crystal  case  method  remark  result
a-TiO2 with a surface OH coverage of 4.1 per nm²  reaction C5H13O2Si* + H2O → C5H14O3Si + H* at a full inhibitor layer of trimethoxy(propyl)silane (bound by Si(nPr)(OMe)3 + H* → SiC5H13O2* + CH4O; 2.0 per nm²), 1.46 nm² supercell, gas pressure 10 Pa  transition-state theory on r²SCAN+rVV10  this method missed its lab check on layers' densities and losses; one patch of a glass that a learned potential made; the reference surface relaxed to a lower form  log₁₀ of the Arrhenius prefactor for the surface reaction starting from the adsorbed state, in s⁻¹, at 250 °C 11.2; lg(k/s⁻¹) for the reaction starting from the adsorbed state, 250 °C -4.3
loss of one H atom from adsorbed CH2CNCH to the Ir(111) surface, leaving CHCNCH* and H*  -  harmonic transition-state theory on r²SCAN+rVV10//rev-vdW-DF2  the same calculation in rev-vdW-DF2 missed its lab check on barriers  log10 k_fwd (s⁻¹) at 200 °C 10.7; log10 k_fwd (s⁻¹) at 300 °C 11.1; log10 k_fwd (s⁻¹) at 400 °C 11.4; lg(k_rev/s⁻¹) at 300 °C, site-normalised, unit coverages 7.2
wurtzite AlN with 8.33% Zn and 8.33% Hf on the cation sublattice  film orientation (0001), +2% biaxial strain, Al40Zn4Hf4N48 simulation cell, one quasi-random structure  PBEsol  the same calculation in r2SCAN+rVV10 missed its lab check  squared thickness-mode coupling factor k_t² 16.8 %
a-InGaZnO4 (low density, 5.53 g/cc)  H atom (neighbours Ga at 1.68 Å (which has 3 O), In at 1.92 Å (4 O); nearest O at 2.67 and 2.71 Å) at an O vacancy holding one H (charge 0; as H on metal; the missing O was bonded to 3 In and 1 Ga; nearest metals In at 1.9 Å, Zn at 2.1 Å, In at 2.3 Å, Ga at 3.0 Å and Ga at 3.5 Å)  r²SCAN  not checked against measurements; a learned potential made the glass; this form is never the stable one in HSE06  ¹H isotropic hyperfine coupling constant 7.6 MHz; principal hyperfine parameter A_ii of ¹H (smallest in magnitude) 6.4 MHz; ¹H hyperfine coupling tensor principal component (intermediate in magnitude) 6.8 MHz; principal hyperfine parameter A_ii of ¹H (largest in magnitude) 9.6 MHz
gas-phase dissociation MeSH → CH2SH + H  parent molecule: methanethiol  PBE0-D3(BJ)//ωB97X-D3(BJ)  not checked against measurements  energy required to break the bond at T = 0 K 3.87 eV
hydroxylated monoclinic HfO2(001), with 7.6 bridging OH per nm², after adsorbing 1.9 HCl per nm²  1.05 nm² cell  HSE06//r²SCAN+rVV10  -  highest occupied state of the slab relative to the vacuum level -7.92 eV; absolute conduction band edge energy of the slab (vacuum scale) -2.37 eV
interstitial H in amorphous In-Ga-Zn oxide (In:Ga:Zn = 4:1:1)  174-atom sample no. 2, Fermi level at the conduction band minimum, against ½H2  DD-PBE0  a learned potential made the glass; not checked against measurements; includes a lasting rearrangement of the glass  E_form at the most stable site (OH beside 2 trapped e⁻, q = -1) 0.01 eV
the gas-phase dissociative ionization e⁻ + TaF5(NHMe2) → TaF4(NHMe2) + F⁺ + 2 e⁻  -  B2GP-PLYP-D3(BJ)//ωB97X-D3(BJ)  not checked against measurements  thermodynamic energy threshold E_thr at 0 K 23.72 eV
gas-phase reaction e + AlCl2 → AlCl + Cl⁺ + 2e  -  PBE0-D3(BJ)//ωB97X-D3(BJ)  not checked against measurements  thermodynamic energy threshold E_thr at 0 K 16.08 eV
interstitial Na in amorphous SiO2  q = +1 e, Fermi level in mid-gap, arithmetic mean over the global-minimum sites of the cells  DD-PBE0 on r²SCAN geometries  not checked against measurements; a learned potential made the glass  formation energy with μ_Na set to the energy of an isolated Na atom -3.39 eV
pristine Co(0001)  reaction Ru(tmm)(CO)3 → C7H5O3Ru* + H* (by C-H scission; Ru(tmm)(CO)3 = tricarbonyl(trimethylenemethane)ruthenium) at a full inhibitor layer of ethanol (bound by EtOH → C2H5O* + ½ H2; 5.4 per nm²), less one molecule per cell,, 1.47 nm² supercell, gas pressure 10 Pa  transition-state theory on optB88-vdW//r²SCAN+rVV10  not checked against measurements; assumes that the H is carried off; from a constrained structure, not a true saddle; the inhibitors move aside, over an unknown barrier; the reference layer relaxed to a lower form; the top may be a constrained point on the way into the layer; with estimated vibrations  log10 of the site-normalised net rate (s⁻¹) at 150 °C, parallel reactions not considered -6.3; log10 of the site-normalised net rate (s⁻¹) at 250 °C, parallel reactions not considered -5.5; log10 of the site-normalised net rate (s⁻¹) at 350 °C, parallel reactions not considered -4.9
HfSi(210) surface reaction SiBr2CH3* → SiBrCH3* + Br* (Si-terminated slab, cell edges b < c < a)  -  harmonic transition-state theory on optB88-vdW//rev-vdW-DF2  the same calculation in rev-vdW-DF2 missed its lab check on barriers  log10 k_fwd (s⁻¹) at 200 °C 12.2; log10 k_fwd (s⁻¹) at 300 °C 12.3; log10 k_fwd (s⁻¹) at 400 °C 12.4; lg(k_rev/s⁻¹) at 300 °C, site-normalised, unit coverages 10.4
amorphous Ga-Zn-O with Ga:Zn = 2:1  O atom (neighbours Ga at 1.86 Å (which has 4 O), Ga at 1.95 Å (5 O), Ga at 1.99 Å (3 O); 2.07 Å from the defect) at an O vacancy holding two H (charge 0; as two H on metals; the missing O was bonded to 3 Ga; nearest metals Ga at 1.6 Å, Ga at 2.2 Å, Ga at 3.1 Å, Zn at 3.2 Å and Ga at 3.3 Å)  LAK on r²SCAN geometries  such values missed their lab check; a learned potential made the glass  oxygen-17 quadrupolar coupling C_Q 5.75 MHz; quadrupole asymmetry parameter η 0.34
the reaction Ru(dmpd)2* → Ru(dmpd)* + dmpd* on Ru(10-11)  dmpd: 2,4-dimethylpentadienyl  RPBE//rev-vdW-DF2  this method puts whole depositions too far uphill  reaction energy with each species adsorbed separately -3.31 eV
ZrO2 on SiO2/Si(001)  O atom (bonded to 4 Zr at 2.10 to 2.25 Å; 5.0 Å into the amorphous ZrO2 from the SiO2/ZrO2 interface nearest the channel's upper face) in a stack  HSE06  one small model of the interface  IAO atomic charge of oxygen in the electronic ground state -0.80 e
gas-phase reaction SiH3(OEt) → SiH2(OEt) + H  -  ωB97M(2)//PBE0-D3(BJ)  -  bond dissociation enthalpy, ΔH_298 388.6 kJ/mol
gaseous BCl2I  name: dichloroiodoborane  CCSD(T)//ωB97X-D3(BJ)  not checked against measurements  EA_v 0.20 eV; AEA 0.83 eV; vertical electron detachment energy of the anion 1.83 eV
monoclinic (P21/c) HfO2 with Sr on 3.12% of the cation sites and compensating vacancies on 1.56% of the O sites  clamped to the polar phase's (111) plane at +3% biaxial strain, in its own lowest orientation, one quasi-random Hf31SrO63 cell  r²SCAN+rVV10  -  crystallographic density 10.160 g/cc; effective IR-active phonon frequency 330 1/cm
electron-impact ion-pair formation from gas-phase CrI2 giving CrI⁺ and I⁻  -  CCSD(T)//ωB97X-D3(BJ)  not checked against measurements  thermodynamic energy threshold E_thr at 0 K 7.47 eV
perovskite SrTiO3:Ba (1 Ba_Sr per 4 f.u.)  (001)-oriented Pm film, misfit strain u_m = +3%, pseudocubic lattice vectors ordered a ≤ b  PBEsol  not checked against measurements; for one orientation of the dopants; omits the quantum motion that keeps real SrTiO3 non-polar; includes local shifts around the defects  average polar displacement of Ti along a 0.158 angstrom; b component of the average Ti polar displacement 0.158 angstrom; average Ti polar off-centering along c 0.000 angstrom
amorphous Ga-Zn-O with Ga:Zn = 1:5  Zn atom (bonded to 4 O; 3.18 Å from the defect) at interstitial H (charge +1; as a hydroxyl; nearest metals Zn at 2.3 Å, Zn at 2.4 Å, Zn at 2.5 Å, Zn at 2.7 Å and Zn at 2.7 Å)  HSE06 on r²SCAN geometries  such values missed their lab check; a learned potential made the glass; includes a lasting rearrangement of the glass  C_Q(⁶⁷Zn) 16.2 MHz
gaseous WO2(NH2)2  name: diamidodioxotungsten  binary-encounter-Bethe (BEB) theory on Hartree-Fock orbitals with an ωB97M-V threshold  not checked against measurements; Hartree-Fock's electronic state may differ from DFT's  electron-impact TICS at 12 eV 0.207 Å²; electron-impact TICS at 15 eV 0.926 Å²; electron-impact TICS at 20 eV 3.04 Å²; electron-impact TICS at 30 eV 6.59 Å²; electron-impact TICS at 50 eV 9.91 Å²; electron-impact TICS at 70 eV 11.0 Å²
amorphous oxide with a metal composition of In:Ga:Zn = 4:2:3  O atom (bonded to 3 In and 1 Zn at 2.00 to 2.26 Å), pristine structure from quench run 4  HSE06 on r²SCAN geometries  such values missed their lab check; a learned potential made the glass  oxygen-17 quadrupolar coupling C_Q -3.59 MHz
F-covered amorphous Al2O3 (7.2 F atoms/nm²)  reaction Al* + 3 F* + 2 CO(g) → Al vacancy + AlF3(CO)2(g) at a top Al atom (originally bonded to 2 O and 2 F), lateral cell area of 1.11 nm²  r²SCAN+rVV10  not checked against measurements; one patch of a glass that a learned potential made; the surface is metastable, as it has a lower form  overall ΔE per removed atom 2.15 eV
reaction H2* + Cl* → HCl* + H* on Mo/Si-terminated tetragonal MoSi2(110)  -  r²SCAN+rVV10//rev-vdW-DF2  the same calculation in rev-vdW-DF2 missed its lab check  E_TS − E_IS, with the reactants adsorbed separately as the initial state 1.41 eV
amorphous oxide with a metal composition of In:Ga:Zn = 2:1:3  In atom (bonded to 5 O; 3.23 Å from the defect) at an O vacancy holding one H (charge +1; as H on metal; the missing O was bonded to 2 In and 2 Zn; nearest metals In at 1.9 Å, Zn at 1.9 Å, In at 2.4 Å, Zn at 2.4 Å and Zn at 3.7 Å)  HSE06 on r²SCAN geometries  such values missed their lab check, which had only other elements; a learned potential made the glass  nuclear quadrupole interaction constant C_Q(¹¹⁵In) -277 MHz
methylated a-SiO2 representing SiOCH, with surface densities of 2.8 nm⁻² for Si-CH3 and 1.4 nm⁻² for OH  reaction O-H* + Mo(cht)(CO)3 → O-Mo(CO)3(cht·H)* (Mo(cht)(CO)3 = tricarbonyl(cycloheptatriene)molybdenum), 1.45 nm² supercell, gas pressure 10 Pa  transition-state theory on rev-vdW-DF2//r²SCAN+rVV10  this method missed its lab check on sticking probabilities; a lower path may exist; a structure isn't fully relaxed; one patch of a glass that a learned potential made; the product can fall back, so it assumes a further step that takes 1 s; the slab may have a lower form  log10 of the site-normalised net rate (s⁻¹) at 150 °C, parallel reactions not considered -10.5; log10 of the site-normalised net rate (s⁻¹) at 250 °C, parallel reactions not considered -11.4; log10 of the site-normalised net rate (s⁻¹) at 350 °C, parallel reactions not considered -12.0; log10 of the site-normalised net rate (s⁻¹) at 450 °C, parallel reactions not considered -12.4
bare W(110) versus amorphous Si3N4 with 4.3 NH2 and 4.3 NH per nm²  initial uptake of tetraisopropoxohafnium after the inhibitor acetic acid (100 Pa; a layer with a one-molecule gap in each cell wherever it stays), at 10 Pa precursor  transition-state theory on optB88-vdW//r²SCAN+rVV10 (no better than guessing on published processes)  r2SCAN+rVV10 missed its lab check on sticking probabilities; first steps on ideal surfaces, not a film's selectivity; one patch of a glass that a learned potential made; the limits are for a further step that takes 1 s or no time; the slab has a lower form; this approach missed its lab check on selectivity; uptake on W(110) is rough  lower limit of log_10[R_uptake(W(110))/R_uptake(Si3N4)] at 150 °C -28.8; upper limit of the log10 uptake-rate ratio W(110)/Si3N4 at 150 °C -24.7
tetragonal (P42/nmc) phase of Hf0.5Zr0.5O2 doped with Mg on 3.12% of cation sites, with 1.56% of the O sites vacant for charge compensation  ε_xx = ε_yy = -1% referred to the polar phase's (001) plane, this phase's own lowest-energy orientation, one SQS realization, Zr16Hf15MgO63  r²SCAN+rVV10  this method missed its lab check  mean static dielectric constant at fixed strain 50.8; out-of-plane static dielectric constant (constant strain, c axis in plane) 69.9; lowest principal static dielectric constant at constant strain 18.5; middle eigenvalue of the static dielectric tensor at fixed strain 63.7; maximum principal value of the clamped static dielectric tensor (constant strain) 70.3
amorphous WO3 with 4.1 OH per nm² (a model of tungsten's native oxide) versus methylated amorphous SiO2 (a model of SiOCH), with 2.8 Si-CH3 and 1.4 OH per nm²  initial uptake of bis(ethylcyclopentadienyl)ruthenium with no inhibitor, at 10 Pa precursor  transition-state theory on optB88-vdW//r²SCAN+rVV10 (no better than guessing on published processes)  r2SCAN+rVV10 missed its lab check on sticking probabilities; first steps on ideal surfaces, not a film's selectivity; one patch of a glass that a learned potential made; the slab may have a lower form; this approach missed its lab check on selectivity; uptake on SiOCH may be too high; uptake on oxidised W may be too low  log₁₀ of the uptake-rate ratio of oxidized W to SiOCH at 250 °C 9.1; log₁₀ of the uptake-rate ratio of oxidized W to SiOCH at 350 °C 7.7
aqueous oxidation of the Ge-H bond of GeH(GeH3)2-H (a cluster model of germanium) by H2O2 with NH3  one-step oxidation mechanism, with 3 additional explicit waters, etchant as a preformed complex at 1 M  LC-ωPBE-D3(BJ)/SMD//B3LYP-D4  this method missed its lab check  relative Gibbs energy of the pre-reactive complex (25 °C, separated reactants as zero) 21.3 kJ/mol; Gibbs energy of the transition state relative to the separated reactants (Ge-O forms, H-O forms, Ge-H breaks, O-O breaks and H transfer, 25 °C) 174.7 kJ/mol; Gibbs free energy of the product complex relative to the separated reactants at 25 °C -335.6 kJ/mol
SiI2 adsorbed on the Si-terminated (112) surface of tetragonal WSi2  -  optB88-vdW//rev-vdW-DF2  the same calculation in rev-vdW-DF2 missed its lab check on binding energies; a pose with a barely broken bond is lower; some starts fell apart, so it may be short-lived  ΔG_ads (harmonic approximation, 200 °C, 10 Pa) -1.05 eV; ΔG_ads (harmonic approximation, 300 °C, 10 Pa) -0.77 eV; ΔG_ads (harmonic approximation, 400 °C, 10 Pa) -0.50 eV